Computed values

Within r2SCAN, Cr1 Fe4 Pt18 V1 [I4/mmm, no. 139] (remark: not the ground state) is found to have a net magnetic moment μ of 1.00 μ_B/atom.
Ag1 As2 Rb5 [R-3m, no. 166] was studied in r2SCAN, where its directionally averaged hole effective mass (harmonic mean) equals 1.253 m₀.
A slab model of the (100) surface of Ge1 Rh1 Ru1 Ta1 (about 8 Å thick, with Pt for the outermost Rh) was studied in r2SCAN, where its work function φ equals 4.77 eV.
Cu1 Ir2 Sc3 [Cmmm, no. 65] was studied in vdW-DF3-opt2, where its calculated Eg equals 0.00 eV.
Within LDA, the (10-11) surface of Ni1 Pd2 Sn4 [R-3m, no. 166] (14.4 Å film) is found to have a density of states N(E) averaged over approximately EF ± 0.2 eV of 0.470 states/eV per atom.
Cd1 Hg1 Te2 [P3m1, no. 156] was studied in HSE06, where its calculated widest band gap in the vicinity of the Fermi level equals 0.552 eV and its calculated energy gap between occupied and unoccupied states equals 0.552 eV.
A lanthanum atom occupying a molybdenum lattice site (LaMo) in Mg2 Mo3 O8 [P63mc, no. 186] (1 in 6) was studied in PBEsol (remark: doubtful: the reference from which the result counts may be unsound), where its substitutional energy equals 0.08 eV.
The neutral silicon vacancy (VSi) (site 1 of 3) in Al1 La2 Pd3 Si4 [P-4m2, no. 115] (40-atom cell) was studied in r2SCAN, where its average outward breathing displacement of the defect's nearest neighbours equals -0.011 Å and its maximum displacement of a host atom from its unrelaxed position equals 0.057 Å.